- GeZr₃O₈ [C222]: PBE B0 169 GPa